Relaxed structures from a DFT study of these cases:
- a 2-atom Sb cluster on monolayer 1T-PtSe2
- a single Sb adatom on monolayer 1T-PtSe2
- a 3-atom Sb cluster on monolayer 1T-PtSe2
- a 4-atom Sb cluster on monolayer 1T-PtSe2
- a 5-atom Sb cluster on monolayer 1T-PtSe2
- a 6-atom Sb cluster on monolayer 1T-PtSe2

They can include metastable forms and reference structures, such as a clean host or a free molecule. Learned potentials proposed many of the starting structures, and made any amorphous part.

A slab (Pt16Sb5Se32, net moment 0.5 μB), relaxed in PBEsol:
53
Lattice="14.8016 0 0 7.4008 12.8186 0 0 0 21.2933" pbc="T T F"
Se 3.685 2.132 2.004
Se 14.817 2.133 2.004
Se 5.541 5.343 2.021
Se 9.251 5.311 2.034
Se 12.961 5.342 2.021
Se 16.652 5.349 2.029
Se 9.252 11.83 2.005
Se 7.413 2.135 2.053
Se 11.089 2.135 2.053
Se 7.426 8.555 2.076
Se 11.076 8.555 2.076
Se 14.795 8.553 2.057
Se 18.509 8.553 2.057
Se 12.951 11.743 2.057
Se 16.652 11.748 2.055
Se 20.352 11.743 2.057
Pt 3.699 0.015 3.334
Pt 14.803 0.015 3.334
Pt 5.543 3.203 3.317
Pt 12.959 3.203 3.317
Pt 16.652 3.208 3.314
Pt 7.391 6.382 3.327
Pt 11.111 6.382 3.328
Pt 14.804 6.409 3.334
Pt 18.5 6.409 3.334
Pt 9.251 3.199 3.367
Pt 5.558 9.614 3.362
Pt 12.944 9.614 3.362
Pt 16.652 9.614 3.352
Pt 9.251 9.664 3.36
Pt 14.801 12.816 3.35
Pt 18.503 12.816 3.35
Se 1.85 1.086 4.624
Se 5.545 1.076 4.631
Se 12.957 1.076 4.632
Se 3.698 4.266 4.616
Se 7.388 4.27 4.649
Se 11.114 4.27 4.649
Se 14.804 4.266 4.616
Se 5.555 7.461 4.639
Se 12.947 7.462 4.639
Se 16.652 7.471 4.638
Se 7.405 10.717 4.649
Se 11.097 10.717 4.65
Se 14.801 10.682 4.648
Se 18.503 10.682 4.648
Se 9.251 1.059 4.651
Se 9.251 7.357 4.651
Sb 9.25 5.822 6.969
Sb 9.261 9.866 7.631
Sb 11.149 7.748 7.917
Sb 7.361 7.757 7.919
Sb 9.257 8.318 10.002

A slab (Pt16Sb5Se32, net moment 0.5 μB), relaxed in rev-vdW-DF2:
53
Lattice="14.8747 0 0 7.4374 12.8819 0 0 0 21.3984" pbc="T T F"
Se 7.448 2.145 2.039
Se 11.145 2.145 2.039
Se 3.707 2.152 1.987
Se 14.886 2.151 1.987
Se 9.297 5.342 2.039
Se 5.573 5.373 2.012
Se 13.02 5.372 2.012
Se 16.734 5.377 2.014
Se 14.871 8.594 2.039
Se 18.598 8.594 2.04
Se 13.018 11.801 2.035
Se 16.734 11.805 2.042
Se 20.45 11.8 2.035
Se 9.296 11.899 1.97
Se 7.462 8.589 2.067
Se 11.131 8.588 2.067
Pt 3.717 0.016 3.337
Pt 14.876 0.016 3.337
Pt 5.571 3.219 3.336
Pt 13.022 3.219 3.336
Pt 16.734 3.225 3.329
Pt 9.297 3.21 3.386
Pt 7.427 6.412 3.362
Pt 11.167 6.412 3.362
Pt 14.877 6.441 3.351
Pt 18.591 6.441 3.352
Pt 5.583 9.662 3.374
Pt 9.297 9.716 3.366
Pt 13.01 9.662 3.374
Pt 16.734 9.661 3.369
Pt 14.873 12.879 3.366
Pt 18.595 12.879 3.367
Se 1.859 1.088 4.661
Se 5.568 1.078 4.676
Se 9.296 1.061 4.702
Se 13.025 1.079 4.677
Se 3.716 4.287 4.665
Se 7.419 4.279 4.702
Se 11.174 4.279 4.702
Se 14.877 4.288 4.665
Se 9.297 7.399 4.719
Se 5.576 7.503 4.691
Se 13.018 7.503 4.69
Se 16.734 7.507 4.686
Se 14.873 10.734 4.696
Se 18.595 10.734 4.697
Se 7.439 10.774 4.683
Se 11.155 10.774 4.683
Sb 9.297 5.943 7.116
Sb 9.308 10.025 7.82
Sb 7.387 7.893 8.079
Sb 11.217 7.883 8.079
Sb 9.304 8.437 10.192

A slab (Pt16Sb6Se32), relaxed in r2SCAN+rVV10:
54
Lattice="14.7368 0 0 7.3684 12.7624 0 0 0 21.2" pbc="T T F"
Se 18.448 8.486 1.933
Se 7.373 2.113 2.034
Se 11.043 2.137 2.009
Se 14.726 2.135 1.997
Se 3.679 2.163 1.982
Se 5.537 5.311 1.98
Se 9.223 5.313 2.021
Se 12.879 5.321 2.015
Se 16.585 5.305 1.971
Se 7.387 8.507 1.982
Se 11.072 8.512 2.045
Se 14.728 8.517 1.996
Se 9.19 11.69 1.985
Se 16.569 11.695 1.989
Se 20.271 11.694 1.965
Se 12.894 11.695 2.057
Pt 3.646 0.028 3.321
Pt 14.725 0.001 3.313
Pt 5.525 3.2 3.329
Pt 12.89 3.193 3.336
Pt 16.569 3.196 3.323
Pt 3.688 6.378 3.292
Pt 7.372 6.381 3.321
Pt 14.736 6.386 3.311
Pt 5.528 9.565 3.287
Pt 9.203 9.573 3.333
Pt 16.608 9.553 3.271
Pt 18.419 12.759 3.306
Pt 7.387 -0.001 3.371
Pt 9.211 3.191 3.355
Pt 11.053 6.383 3.362
Pt 12.907 9.555 3.384
Se 12.886 1.054 4.642
Se 3.678 4.269 4.639
Se 14.738 4.266 4.647
Se 5.52 7.447 4.625
Se 16.596 7.444 4.616
Se 7.346 10.634 4.634
Se 18.43 10.619 4.611
Se 1.81 1.079 4.66
Se 5.491 1.069 4.662
Se 9.245 1.058 4.678
Se 7.36 4.263 4.669
Se 11.055 4.251 4.676
Se 9.195 7.45 4.672
Se 12.917 7.418 4.691
Se 14.795 10.608 4.662
Se 11.024 10.673 4.667
Sb 9.92 10.275 7.326
Sb 13.357 11.494 7.34
Sb 5.303 2.32 7.35
Sb 7.5 1.019 8.287
Sb 12.146 9.027 8.272
Sb 11.187 12.736 8.399

A slab (Pt16Sb6Se32), relaxed in r2SCAN+rVV10:
54
Lattice="14.7368 0 0 7.3684 12.7624 0 0 0 21.2" pbc="T T F"
Se 11.051 8.648 1.887
Se 9.239 11.71 1.913
Se 3.718 2.138 1.961
Se 7.401 2.143 2.034
Se 14.742 2.154 1.983
Se 5.531 5.316 2.018
Se 16.567 5.319 2.004
Se 7.341 8.496 1.979
Se 14.726 8.513 1.982
Se 18.411 8.5 2
Se 12.907 11.709 1.951
Se 16.561 11.696 2.007
Se 20.235 11.691 1.996
Se 11.062 2.128 2.085
Se 9.236 5.286 2.066
Se 12.859 5.262 2.055
Pt 0.01 -0.001 3.275
Pt 3.692 0.012 3.272
Pt 1.857 3.185 3.307
Pt 5.535 3.193 3.335
Pt 11.071 6.408 3.316
Pt 14.724 6.376 3.333
Pt 18.412 6.377 3.331
Pt 9.202 9.612 3.262
Pt 12.89 9.596 3.294
Pt 16.565 9.564 3.322
Pt 20.25 9.564 3.325
Pt 14.731 12.76 3.327
Pt 9.228 3.179 3.419
Pt 12.922 3.17 3.406
Pt 7.346 6.376 3.353
Pt 18.401 12.728 3.365
Se 9.221 7.512 4.537
Se 1.846 1.042 4.608
Se 12.931 1.021 4.635
Se 5.515 1.057 4.636
Se 16.57 7.445 4.648
Se 12.876 7.471 4.623
Se 7.372 10.645 4.624
Se 14.724 10.628 4.648
Se 11.037 10.661 4.601
Se 9.197 1.027 4.711
Se 3.683 4.245 4.652
Se 7.361 4.255 4.701
Se 14.777 4.262 4.682
Se 5.508 7.448 4.665
Se 18.407 10.6 4.668
Se 11.074 4.172 4.828
Sb 9.19 8.165 7.145
Sb 13.561 1.121 7.291
Sb 11.058 2.539 7.368
Sb 13.489 3.822 7.751
Sb 11.666 7.003 7.827
Sb 9.481 5.451 7.935

A slab (Pt16Sb6Se32), relaxed in r2SCAN+rVV10:
54
Lattice="14.7368 0 0 7.3684 12.7624 0 0 0 21.2" pbc="T T F"
Se 3.684 2.125 1.999
Se 7.368 2.127 1.998
Se 11.053 2.126 2.006
Se 14.736 2.128 2.005
Se 5.527 5.317 2
Se 9.208 5.319 1.999
Se 12.895 5.32 1.999
Se 16.576 5.318 1.998
Se 7.369 8.507 2
Se 11.056 8.511 1.99
Se 14.733 8.51 1.99
Se 18.421 8.509 1.998
Se 9.213 11.696 1.998
Se 12.893 11.694 1.989
Se 16.579 11.698 1.999
Se 20.261 11.699 2.006
Pt 1.844 3.191 3.329
Pt 5.526 3.19 3.325
Pt 9.21 3.191 3.329
Pt 12.895 3.196 3.332
Pt 3.683 6.382 3.324
Pt 7.368 6.381 3.328
Pt 11.052 6.384 3.319
Pt 14.736 6.385 3.322
Pt 5.527 9.57 3.33
Pt 9.213 9.57 3.322
Pt 12.895 9.572 3.323
Pt 16.576 9.571 3.321
Pt 7.373 12.76 3.329
Pt 11.055 12.76 3.322
Pt 14.735 12.761 3.319
Pt 18.416 12.76 3.335
Se 5.528 1.061 4.649
Se 9.214 7.446 4.65
Se 12.893 7.447 4.65
Se 16.578 7.446 4.649
Se 14.736 10.636 4.649
Se 1.847 1.061 4.656
Se 9.204 1.062 4.657
Se 12.897 1.063 4.651
Se 3.686 4.256 4.652
Se 7.368 4.254 4.653
Se 11.052 4.262 4.657
Se 14.739 4.26 4.656
Se 5.525 7.443 4.653
Se 7.374 10.633 4.657
Se 11.054 10.634 4.65
Se 18.417 10.631 4.657
Sb 11.464 0.235 7.637
Sb 14.317 0.242 7.639
Sb 12.884 2.709 7.629
Sb 11.469 0.253 10.559
Sb 14.302 0.261 10.563
Sb 12.878 2.709 10.553

A slab (Pt16Sb6Se32), relaxed in r2SCAN+rVV10:
54
Lattice="14.7368 0 0 7.3684 12.7624 0 0 0 21.2" pbc="T T F"
Se 3.684 2.128 2.006
Se 7.376 2.136 1.991
Se 11.063 2.129 2.013
Se 14.737 2.126 2.02
Se 5.528 5.312 1.994
Se 9.198 5.315 1.982
Se 12.898 5.322 1.997
Se 16.577 5.32 2.01
Se 7.362 8.512 1.998
Se 11.028 8.492 1.969
Se 14.705 8.496 1.983
Se 18.435 8.51 2.004
Se 9.213 11.702 2.003
Se 12.876 11.684 1.983
Se 16.596 11.699 1.999
Se 20.269 11.709 2.023
Pt 0.005 0.002 3.346
Pt 11.062 0.011 3.348
Pt 1.845 3.193 3.338
Pt 5.531 3.19 3.325
Pt 9.214 3.199 3.324
Pt 12.897 3.197 3.339
Pt 3.689 6.379 3.327
Pt 7.368 6.382 3.318
Pt 11.042 6.374 3.309
Pt 14.733 6.383 3.332
Pt 5.539 9.573 3.342
Pt 9.208 9.571 3.319
Pt 12.868 9.561 3.303
Pt 16.571 9.559 3.307
Pt 11.054 12.76 3.328
Pt 14.737 12.758 3.3
Se 5.538 1.057 4.643
Se 7.371 4.259 4.647
Se 9.21 7.442 4.642
Se 12.879 7.447 4.645
Se 14.733 10.624 4.623
Se 18.422 10.638 4.647
Se 1.852 1.065 4.664
Se 9.201 1.075 4.651
Se 12.906 1.079 4.685
Se 3.692 4.254 4.656
Se 11.05 4.265 4.656
Se 14.74 4.261 4.665
Se 5.533 7.439 4.656
Se 16.582 7.445 4.652
Se 7.385 10.631 4.668
Se 11.047 10.63 4.651
Sb 19.239 11.337 7.385
Sb 15.483 11.957 7.367
Sb 14.526 8.373 7.611
Sb 10.544 0.871 7.78
Sb 13.153 10.509 8.432
Sb 16.868 9.946 8.505

A slab (Pt16Sb6Se32), relaxed in r2SCAN+rVV10:
54
Lattice="14.7368 0 0 7.3684 12.7624 0 0 0 21.2" pbc="T T F"
Se 18.443 8.497 1.938
Se 3.684 2.145 1.992
Se 7.372 2.113 2.037
Se 11.043 2.135 2.009
Se 14.728 2.133 1.992
Se 5.539 5.306 1.982
Se 9.22 5.312 2.02
Se 12.883 5.321 2.007
Se 16.58 5.312 1.97
Se 7.384 8.503 1.983
Se 11.067 8.512 2.036
Se 14.731 8.517 1.993
Se 9.197 11.69 1.992
Se 16.57 11.7 1.994
Se 20.266 11.7 1.971
Se 12.892 11.7 2.056
Pt 3.652 0.019 3.335
Pt 14.727 0.002 3.314
Pt 5.524 3.197 3.333
Pt 12.891 3.193 3.33
Pt 16.572 3.198 3.318
Pt 3.689 6.382 3.287
Pt 7.371 6.379 3.322
Pt 14.737 6.385 3.311
Pt 5.529 9.567 3.288
Pt 9.204 9.57 3.332
Pt 16.602 9.559 3.279
Pt 18.418 12.761 3.314
Pt 9.211 3.19 3.353
Pt 11.054 6.381 3.353
Pt 12.905 9.558 3.372
Pt 14.753 12.76 3.371
Se 12.889 1.058 4.643
Se 3.675 4.273 4.635
Se 14.738 4.264 4.642
Se 5.52 7.448 4.624
Se 16.595 7.444 4.616
Se 7.349 10.635 4.635
Se 18.43 10.621 4.618
Se 1.811 1.079 4.66
Se 5.493 1.072 4.673
Se 9.239 1.059 4.68
Se 7.361 4.263 4.669
Se 11.057 4.252 4.672
Se 9.199 7.447 4.668
Se 12.914 7.42 4.679
Se 14.785 10.608 4.661
Se 11.029 10.659 4.671
Sb 5.189 2.325 7.427
Sb 9.821 10.243 7.417
Sb 13.274 11.49 7.416
Sb 7.35 1.034 8.421
Sb 12.045 9.056 8.407
Sb 11.091 12.72 8.433

A slab (Pt16Sb6Se32), relaxed in r2SCAN+rVV10:
54
Lattice="14.7368 0 0 7.3684 12.7624 0 0 0 21.2" pbc="T T F"
Se 3.684 2.127 2.015
Se 7.362 2.119 2.009
Se 11.053 2.128 1.992
Se 14.743 2.119 2.009
Se 5.517 5.316 2.009
Se 9.214 5.32 1.965
Se 12.893 5.32 1.966
Se 16.589 5.316 2.01
Se 7.369 8.508 1.991
Se 11.053 8.506 1.966
Se 14.736 8.508 1.993
Se 18.421 8.505 2.017
Se 9.207 11.708 2.009
Se 12.898 11.709 2.01
Se 16.576 11.7 2.017
Se 20.264 11.7 2.017
Pt -0.001 -0.001 3.348
Pt 3.684 0 3.338
Pt 7.369 0 3.348
Pt 11.052 0.009 3.336
Pt 1.842 3.19 3.338
Pt 5.526 3.19 3.338
Pt 9.211 3.197 3.308
Pt 12.894 3.197 3.308
Pt 3.684 6.381 3.348
Pt 7.374 6.379 3.308
Pt 11.053 6.382 3.295
Pt 14.732 6.379 3.309
Pt 5.534 9.567 3.336
Pt 9.215 9.568 3.308
Pt 12.89 9.569 3.309
Pt 16.571 9.567 3.336
Se 7.378 4.26 4.644
Se 11.053 4.263 4.628
Se 14.727 4.259 4.644
Se 9.218 7.44 4.628
Se 12.888 7.441 4.629
Se 11.052 10.624 4.644
Se 18.421 10.635 4.648
Se 1.842 1.064 4.668
Se 5.525 1.064 4.668
Se 9.217 1.084 4.659
Se 12.887 1.083 4.659
Se 3.684 4.253 4.667
Se 5.547 7.441 4.658
Se 16.559 7.441 4.66
Se 7.381 10.619 4.659
Se 14.724 10.62 4.66
Sb 18.433 8.994 7.494
Sb 17.001 11.462 7.49
Sb 19.855 11.468 7.475
Sb 18.455 9.027 10.44
Sb 17.034 11.472 10.435
Sb 19.862 11.48 10.419

A slab (Pt16Sb6Se32), relaxed in r2SCAN+rVV10:
54
Lattice="14.7368 0 0 7.3684 12.7624 0 0 0 21.2" pbc="T T F"
Se 3.684 2.128 2.01
Se 7.365 2.126 2.004
Se 11.054 2.119 2.006
Se 14.74 2.128 2.006
Se 5.526 5.315 2.004
Se 9.209 5.324 1.99
Se 12.896 5.323 1.991
Se 16.58 5.314 2.005
Se 7.379 8.503 1.988
Se 11.053 8.517 1.981
Se 14.727 8.504 1.988
Se 18.42 8.506 1.997
Se 9.214 11.7 2.002
Se 12.892 11.701 2.001
Se 16.582 11.701 2.009
Se 20.261 11.701 2.009
Pt 3.684 0 3.333
Pt 1.842 3.191 3.336
Pt 5.527 3.191 3.335
Pt 9.211 3.195 3.322
Pt 12.895 3.195 3.323
Pt 3.684 6.381 3.328
Pt 7.369 6.382 3.324
Pt 11.052 6.388 3.309
Pt 14.735 6.382 3.323
Pt 5.53 9.567 3.317
Pt 9.213 9.571 3.318
Pt 12.892 9.572 3.319
Pt 16.575 9.567 3.318
Pt 7.373 12.761 3.33
Pt 14.733 12.761 3.33
Pt 18.422 12.758 3.344
Se 11.052 4.267 4.644
Se 5.528 7.447 4.649
Se 9.213 7.446 4.642
Se 12.891 7.446 4.643
Se 1.841 1.062 4.662
Se 5.526 1.062 4.66
Se 9.204 1.071 4.652
Se 12.901 1.07 4.654
Se 3.685 4.257 4.659
Se 7.375 4.255 4.654
Se 14.731 4.257 4.655
Se 16.576 7.446 4.65
Se 7.372 10.629 4.652
Se 11.052 10.631 4.651
Se 14.733 10.629 4.653
Se 18.421 10.613 4.65
Sb 16.986 12.187 7.711
Sb 19.844 12.179 7.71
Sb 9.624 2.313 7.87
Sb 12.477 2.305 7.866
Sb 18.414 12.029 10.209
Sb 11.053 2.123 10.367

A slab (Pt16Sb6Se32), relaxed in PBEsol:
54
Lattice="14.8016 0 0 7.4008 12.8186 0 0 0 21.2933" pbc="T T F"
Se 3.703 2.135 2.046
Se 7.43 2.166 2.031
Se 11.118 2.163 2.049
Se 5.557 5.337 2.028
Se 9.245 5.33 2.035
Se 7.396 8.548 2.033
Se 11.081 8.53 2.02
Se 14.748 8.526 2.042
Se 12.91 11.701 2.024
Se 16.658 11.734 2.026
Se 9.252 11.753 2.042
Se 14.795 2.136 2.073
Se 16.643 5.348 2.059
Se 12.957 5.358 2.054
Se 18.51 8.557 2.052
Se 20.372 11.76 2.05
Pt 11.115 0.012 3.322
Pt 5.561 3.206 3.331
Pt 3.708 6.408 3.335
Pt 7.402 6.41 3.327
Pt 11.089 6.404 3.335
Pt 5.57 9.618 3.349
Pt 9.243 9.615 3.331
Pt 12.909 9.591 3.34
Pt 16.64 9.596 3.327
Pt 11.098 12.813 3.34
Pt 14.791 12.809 3.281
Pt 0.005 0.001 3.363
Pt 1.855 3.207 3.351
Pt 9.265 3.226 3.357
Pt 12.954 3.217 3.364
Pt 14.799 6.411 3.369
Se 1.861 1.071 4.647
Se 5.575 1.056 4.604
Se 9.267 1.065 4.62
Se 3.714 4.272 4.632
Se 7.4 4.283 4.635
Se 5.56 7.473 4.63
Se 9.244 7.479 4.629
Se 16.663 7.481 4.643
Se 11.079 10.678 4.641
Se 14.795 10.663 4.627
Se 18.515 10.709 4.621
Se 12.942 1.074 4.675
Se 11.105 4.289 4.665
Se 14.811 4.273 4.659
Se 12.934 7.476 4.66
Se 7.413 10.678 4.657
Sb 14.753 8.704 7.244
Sb 19.343 11.673 7.169
Sb 15.464 12.16 7.2
Sb 10.509 1.17 7.277
Sb 17.003 10.249 8.367
Sb 13.491 10.621 8.66

A slab (Pt16Sb6Se32), relaxed in rev-vdW-DF2:
54
Lattice="14.8747 0 0 7.4374 12.8819 0 0 0 21.3984" pbc="T T F"
Se 3.717 2.149 2.039
Se 7.449 2.165 2.017
Se 11.168 2.158 2.041
Se 5.583 5.363 2.025
Se 9.287 5.365 2.017
Se 13.018 5.372 2.035
Se 16.73 5.367 2.042
Se 7.441 8.587 2.024
Se 11.131 8.567 2.006
Se 14.834 8.57 2.007
Se 18.609 8.587 2.024
Se 9.298 11.811 2.038
Se 12.989 11.792 2.007
Se 16.751 11.808 2.01
Se 20.464 11.82 2.044
Se 14.872 2.147 2.058
Pt 16.726 9.647 3.323
Pt 12.987 9.651 3.334
Pt 14.875 12.879 3.314
Pt 0.003 0.002 3.383
Pt 11.165 0.011 3.365
Pt 1.862 3.222 3.375
Pt 5.583 3.221 3.357
Pt 9.301 3.231 3.361
Pt 13.017 3.227 3.38
Pt 3.723 6.439 3.356
Pt 7.439 6.441 3.353
Pt 11.145 6.433 3.351
Pt 14.871 6.443 3.368
Pt 5.595 9.661 3.361
Pt 9.294 9.66 3.356
Pt 11.156 12.88 3.363
Se 14.876 10.726 4.64
Se 1.868 1.074 4.703
Se 5.596 1.066 4.67
Se 9.291 1.077 4.679
Se 13.017 1.082 4.723
Se 3.728 4.296 4.69
Se 7.439 4.298 4.685
Se 11.153 4.304 4.702
Se 14.879 4.301 4.705
Se 5.583 7.512 4.685
Se 9.294 7.513 4.684
Se 13.004 7.522 4.685
Se 16.736 7.522 4.682
Se 7.449 10.728 4.704
Se 11.152 10.73 4.689
Se 18.596 10.737 4.66
Sb 19.421 11.463 7.403
Sb 15.618 12.075 7.359
Sb 14.67 8.467 7.554
Sb 10.628 0.903 7.751
Sb 17.021 10.055 8.516
Sb 13.293 10.586 8.458

A slab (Pt16Sb6Se32), relaxed in PBEsol:
54
Lattice="14.8016 0 0 7.4008 12.8186 0 0 0 21.2933" pbc="T T F"
Se 11.101 2.151 2.034
Se 9.254 5.343 2.015
Se 12.949 5.343 2.015
Se 7.413 8.539 2.034
Se 11.102 8.542 2.015
Se 14.789 8.539 2.034
Se 18.502 8.536 2.045
Se 16.644 11.755 2.045
Se 20.36 11.755 2.045
Se 3.7 2.136 2.061
Se 7.396 2.129 2.059
Se 14.806 2.128 2.059
Se 5.542 5.341 2.059
Se 16.661 5.341 2.059
Se 9.246 11.758 2.059
Se 12.956 11.758 2.059
Pt 11.101 0.011 3.328
Pt 9.252 3.212 3.329
Pt 12.951 3.212 3.329
Pt 7.408 6.406 3.329
Pt 11.101 6.409 3.316
Pt 14.795 6.407 3.329
Pt 5.56 9.608 3.328
Pt 9.257 9.609 3.329
Pt 12.946 9.61 3.329
Pt 16.642 9.608 3.328
Pt 3.7 0 3.356
Pt 1.851 3.204 3.356
Pt 5.55 3.204 3.356
Pt 18.502 6.412 3.365
Pt 14.804 12.817 3.365
Pt 22.199 12.817 3.365
Se 9.267 1.077 4.644
Se 12.935 1.077 4.644
Se 7.409 4.277 4.636
Se 11.101 4.282 4.62
Se 14.794 4.278 4.636
Se 5.566 7.487 4.644
Se 9.259 7.473 4.621
Se 12.943 7.473 4.621
Se 16.637 7.488 4.644
Se 7.4 10.664 4.644
Se 11.101 10.673 4.636
Se 14.803 10.664 4.644
Se 18.502 10.682 4.603
Se 1.85 1.068 4.654
Se 5.551 1.068 4.654
Se 3.7 4.273 4.654
Sb 18.509 9.037 7.29
Sb 17.077 11.509 7.287
Sb 19.934 11.512 7.275
Sb 18.526 9.072 10.243
Sb 17.112 11.511 10.241
Sb 19.931 11.516 10.229

A slab (Pt16Sb6Se32), relaxed in rev-vdW-DF2:
54
Lattice="14.8747 0 0 7.4374 12.8819 0 0 0 21.3984" pbc="T T F"
Se 3.719 2.147 2.046
Se 7.434 2.143 2.041
Se 14.878 2.143 2.041
Se 11.156 2.163 2.018
Se 5.572 5.367 2.041
Se 9.299 5.369 2.007
Se 13.012 5.37 2.006
Se 16.739 5.367 2.041
Se 7.451 8.58 2.018
Se 11.156 8.584 2.006
Se 14.861 8.58 2.018
Se 18.594 8.58 2.03
Se 9.295 11.813 2.041
Se 13.018 11.813 2.041
Se 16.727 11.812 2.03
Se 20.46 11.812 2.03
Pt 11.156 0.012 3.343
Pt 13.015 3.226 3.35
Pt 11.155 6.44 3.34
Pt 5.588 9.656 3.343
Pt 16.724 9.655 3.343
Pt -0.001 -0.001 3.374
Pt 3.719 0 3.37
Pt 7.439 -0.001 3.375
Pt 1.859 3.221 3.37
Pt 5.578 3.22 3.371
Pt 9.297 3.225 3.351
Pt 3.718 6.443 3.375
Pt 7.442 6.439 3.351
Pt 14.869 6.439 3.351
Pt 9.301 9.658 3.35
Pt 13.011 9.658 3.35
Se 18.593 10.735 4.65
Se 1.858 1.073 4.699
Se 5.58 1.072 4.699
Se 9.31 1.08 4.69
Se 13.002 1.081 4.689
Se 3.719 4.296 4.7
Se 7.444 4.298 4.685
Se 11.156 4.301 4.673
Se 14.868 4.298 4.685
Se 5.591 7.523 4.69
Se 9.303 7.511 4.673
Se 13.008 7.511 4.673
Se 16.721 7.522 4.69
Se 7.437 10.72 4.689
Se 11.156 10.727 4.685
Se 14.875 10.719 4.69
Sb 20.04 11.574 7.44
Sb 18.601 9.074 7.458
Sb 17.155 11.57 7.454
Sb 18.621 9.109 10.429
Sb 17.189 11.576 10.426
Sb 20.041 11.582 10.412
